crystal & symmetry & system & functional & remark & result \\
\hline
4H-carborundum & P6$_{3}$mc & defect pair of Al on the Si site and Cl on the C site, in its lowest form at each charge & DFT-HSE06 & not checked against measurements & Ω$_{rel}$ for q = +2 with E$_{F}$ at the valence-band maximum 12.4 Å^3; relaxation volume of the defect with charge +2, electron chemical potential at the CBM 13.2 Å^3; strain derivative of the defect formation energy, dE_f/dε, for biaxial tension in the (001) plane, q = +2, E$_{F}$ at the VBM -453 meV/%; rate of change of formation energy with axial tensile strain, stress applied along [100] only, charge +2, electron chemical potential at the valence band maximum -179 meV/% \\
amorphous indium-gallium oxide (1:5 In:Ga) & - & O atom (bonded to 2 Ga; 3.01 Å from the defect) at interstitial H (charge -1; as H on metal; nearest metals Ga at 1.9 Å, In at 1.9 Å, Ga at 3.0 Å, Ga at 3.2 Å and Ga at 3.5 Å) & LAK on r2SCAN geometries & such values missed their lab check; a learned potential made the glass; usually not the lowest form at this charge & C_Q (e²qQ/h) of ¹⁷O 4.79 MHz \\